Q: What does PBEsol give for randomly located silicon vacancy defects (V_Si) in cobalt monosilicide (space group P2₁3, no. 198) (6.2 per 100 lattice sites, i.e. 12% of the Si sublattice, ferromagnetic initialization) (remark: not fully relaxed)?
A: The typical Si–Si NN distance is 2.66 Å, the typical interatomic distance from silicon to the closest cobalt atom is 2.25 Å and the typical Co–Co NN distance is 2.64 Å.